DFT results

We ran r2SCAN+rVV10 on K3TeI7 (Cm) and found that its average Bader volume of K is 23.8 Å³, its average Bader volume of Te is 24.6 Å³ and its average Bader volume of I is 52.8 Å³.

We ran r2SCAN on TlLuSe2O8 (P-3m1) and found that its Se–O nearest-neighbor distance is 1.61 angstrom, its Lu–O nearest-neighbor distance is 2.18 angstrom and its Tl–O nearest-neighbor distance is 3.11 angstrom.

When CaSiP2O8 (C2/m) is calculated with HSE06, the calculated E_g (direct) is 7.86 eV and the calculated band gap with SOC is 7.55 eV.

We ran r2SCAN+rVV10 on C2H16N4O18P2U2 (P-1) and found that its average volume per atom is 10.2 Å³ per atom.

We ran r2SCAN+U on SnNiCu2O4 (P2/m) and found that its CBM effective mass is 0.59 mₑ.

We ran r2SCAN on BaCaAgZn (F-43m) and found that its N_5d(E_F) of Ba in states/(eV·Ba atom) is 1.19, its N_3d(E_F) of Ca in states/(eV·Ca atom) is 0.71, its N_4d(E_F) of Ag in states/(eV·Ag atom) is 0.043 and its N_3d(E_F) of Zn in states/(eV·Zn atom) is 0.005.

We ran r2SCAN on AgTi2C (R-3m) and found that its calculated band gap is 0.00 eV.

We ran r2SCAN on Sn2In2O7 (Fd-3m) and found that its bulk modulus divided by modulus of rigidity is 2.31, its longitudinal sound velocity is 6.41 km/s, its shear-wave speed c_s is 3.36 km/s, its v_m is 3.75 km/s, its θ_Debye is 486 K and its κ_ph,min is 1.4 W/m·K.